Calculated properties

At the HSE06 level, Na2Pd3O4 [Immm] shows a calculated band gap of 1.96 eV.
When Al0.5In0.5N (alloy, wurtzite, P63mc) is measured, the optical gap is 2.56 eV (film, sputtered on sapphire, degenerate n-type 10^20-10^21 cm-3, Burstein-Moss shifted). According to GLLB-SC, InAlN2 [R3m] has a calculated band gap of 1.88 eV.
At the PBEsol+DMFT level, Al₄Re₃MnY₂C₂ [Fmmm, #69] (keeping the Y₂MnFe₃Al₄C₂ lattice) shows a calculated band gap of 0.00 eV.
According to HISS+SOC, Ru₆GeSi₂ [P6̄, #174] has a calculated band gap of 0.00 eV.
According to DD-r2SCANH, BiAlScLiO₆ [R3, #146] (uniaxial [11̄00] strain of -3%) has a calculated band gap of 3.56 eV.
According to HISS, PbAgSeF [P4/nmm, #129] (ε_biax = -0.5% in the (001) plane) has a calculated band gap of 2.25 eV.
At the r2SCAN level, WTi₃ intermetallic [Cmmm, #65] shows a calculated band gap of 0.00 eV.
According to mBEEF, Be4MgSe4Te [Imm2] has a calculated band gap of 2.01 eV.